Simulation summary

delafossite CuInO<sub>2</sub>, (11-20) surface plane, 6.7 Å slab by HSE06 → computed band gap 1.44 eV
HfZrSe<sub>4</sub>, sheet by HSE06 → computed band gap 1.22 eV
Ga<sub>3</sub>AlP<sub>2</sub>As<sub>2</sub> [Cm], (010) surface plane, 4.0 Å slab by HSE06@PBE → computed band gap 2.52 eV
Zr<sub>2</sub>N<sub>2</sub>ClBr [R3m], sheet, 1 layer thick by PBE+D3(BJ) → computed band gap 1.79 eV
Sb4Se3Te3 [Pm] by r2SCAN+D4 → computed band gap 0.25 eV; vs experimental value: Sb2Se1.5Te1.5 (alloy): optical gap 0.09 eV (optical properties)
CaHBr [P4/nmm], sheet, 1 layer by HSE06@PBE → computed band gap 5.56 eV
NaCrS2 [P-3m1] by HSE03 → computed band gap 2.16 eV
monoclinic InSe [C2/m] by HSE06@PBE → computed band gap 1.09 eV; vs experimental value: InSe (phase not stated): band gap 1.26 eV (direct)